a-In-Ga-O (cation ratio In:Ga = 1:5), H atom (neighbours Ga at 1.65 Å (which has 4 O), In at 2.04 Å (5 O); nearest O at 2.53 and 2.54 Å) at an O vacancy holding one H (charge 0; as H on metal; the missing O was bonded to 1 In and 3 Ga; nearest metals Ga at 1.9 Å, Ga at 2.1 Å, In at 2.3 Å, Ga at 2.3 Å and In at 3.5 Å) by DFT (r2SCAN) (remark: a learned potential made the glass; it may ionize in a larger cell; this form is never the stable one in HSE06) → s-projected atomic spin population (PAW sphere) 0.014 electrons
HF-induced splitting of Si(OSiH3)(OH)2-OH (SiO2 model cluster) at its Si–O bond under aqueous conditions, 3 additional explicit water molecules, 1 M etchant, associative pathway, not the lowest path found by ωB97M-V/SMD//B3LYP-D4 (remark: this method missed its lab check) → activation free energy at 25 °C (largest rise from the reactants or any earlier minimum) 63.3 kJ/mol
silicon, Tc interstitial defect, charge 0, spin 1/2, about D2d symmetry, nucleus: Si with 4 Si at 2.36 Å, 6.08 Å from the atom with the most spin, mean of 8 alike by r2SCAN on HSE06 geometries (remark: sensitive to the k-mesh; the isotropic part lacks core polarization) → isotropic part of the ²⁹Si hyperfine tensor -4.95 MHz, A_dip(²⁹Si) (A∥ = A_iso + 2A_dip) -0.62 MHz
the aqueous oxidation of the Si-Si bond of Si(OH)3-SiH3 (a cluster model of silicon) by H2O2 with F⁻, 3 further explicit waters, etchant at 1 mol/L, its parts already together, multistep oxidation by B3LYP-D4/C-PCM (remark: this method missed its lab check) → G(top) − G(bottom) at 25 °C for the two points that set the ωB97M-V barrier 67.5 kJ/mol